Pb3S2Se (C2/c) was studied in PET-MAD-S 1.6 (machine-learned potential), where its G_VRH equals 25.33 GPa, its Young's modulus (Voigt–Reuss–Hill average) equals 65.57 GPa, its Poisson's ratio νH in the Hill approximation equals 0.294, its longitudinal sound speed in the polycrystalline material equals 3.371 km/s, its vt (polycrystal) equals 1.820 km/s and its Debye temperature (elastic) equals 199.9 K.